Computed values

compound, space group, system, functional, remark, result
N2ScZr, "P4/mmm, no. 123", "molybdenum incorporated on the scandium sublattice (Mo_Sc), on 1 of 8 sublattice sites", GGA-PBEsol, -, electronic density of states near the Fermi level (within about 0.4 eV) 0.273 states/eV per atom
SrRh2SiGe, Cmme, "As substituting for Si, 1 in 6", r²SCAN, -, electronic density of states near the Fermi level (within about 0.4 eV) 0.514 states/eV per atom
Au3GaSr2, "Pmm2, no. 25", "neutral gold vacancy defect (Vac_Au) (next to 3 Au), 24 atoms per supercell", GGA-PBEsol, -, electronic density of states near the Fermi level (within about 0.4 eV) 0.513 states/eV per atom
inverse Heusler Fe2CoSi, F-43m, "Ni substituting for Co, 1 in 8", HSE03, "doubtful: the cells may be in different spin or electronic states, so their differences needn't come from the stated change", electronic density of states near the Fermi level (within about 0.4 eV) 0.334 states/eV per atom; spin polarisation of the electronic states near the Fermi level -21.23 %; total spin moment per cell 49.97 μB
S2Zr5, "C2/c, no. 15", -, GGA-PBEsol, -, electronic density of states near the Fermi level (within about 0.4 eV) 0.729 states/eV per atom; G_VRH 42.96 GPa; VRH Young's modulus 116.3 GPa; Hill-averaged Poisson ratio 0.353; polycrystalline longitudinal elastic wave velocity v_l 5.392 km/s; transverse sound velocity v_t of the polycrystalline aggregate 2.567 km/s
Hf5Si4, "P4_12_12, no. 92", "titanium incorporated on the hafnium sublattice (Ti_Hf) (6-fold site), on 1 of 20 sublattice sites", HSE, -, electronic density of states near the Fermi level (within about 0.4 eV) 0.408 states/eV per atom
C2HfNb2, "C2/m, no. 12", "molybdenum incorporated on the niobium sublattice (Mo_Nb), on 1 of 14 sublattice sites", HSE, -, electronic density of states near the Fermi level (within about 0.4 eV) 0.232 states/eV per atom
Nb4TlV, "Amm2, no. 38", -, GGA-PBEsol, -, electronic density of states near the Fermi level (within about 0.4 eV) 0.925 states/eV per atom; largest normal-mode wavenumber at the simulation cell's Brillouin-zone center 255.1 cm⁻¹; enthalpy of mixing ΔH_mix from the Cmmm end members V5Tl and Nb5Tl 45.46 meV atom⁻¹